Na2Po (Fm-3m): calculated and measured properties

Density
- expt.: 4.08 g/cm³ (fluorite type, calculated from lattice parameter)
- calculated, r2SCAN+rVV10: 4.15 g/cm³